Formula	Symmetry	Case	Method	a-axis lattice constant [angstrom]	c-axis lattice parameter [angstrom]	Average bond length at the dopant site (4 nearest neighbors) [angstrom]	Atomic volume change ΔΩ/Ω_0 [%]
Ga2Al4P3As3	P3m1	substitutional Ge impurity at the Ga site (site 1 of 2), 1-in-8 replacement	r2SCAN	3.937	19.41	2.461	0.345